Simulation summary

With r²SCAN, we obtain for the Rh2Sn/N-terminated diamond(001) interface an interface energy per unit area of 4.12 J/m^2.

Calculations on H_i at the SiO2/Si(111) interface (graded interface model) (0.65×10¹⁴ per cm²) with r²SCAN (remark: another sort of site lies lower; an idealized interface; this method failed its lab check) yield a dopant segregation energy (interface minus Si bulk) of -0.16 eV.